First-principles data

Crystal, System, Functional, Remark, ΔE_pot(t = 349.18 fs) [eV], ΔE_pot(t = 391.96 fs) [eV]
"reconstructed clean m-HfO2(001) surface, subsequently with O exchanged for 2 F (11.4 per nm²)", "recoil ejection of HfF from the surface, kick along the outward normal to the group HfF as a whole with ligands that it shared with its neighbours, which has 2 Hf-O, 4 Hf-F and 1 F-Hf bonds to the surface and whose Hf lies 1.22 Å below the highest atom, 1.06 nm² cell at 0 K, one trajectory after a recoil of 20.23 eV", r2SCAN molecular dynamics, "may be off, as the trajectory didn't conserve energy well", 14.59, 13.57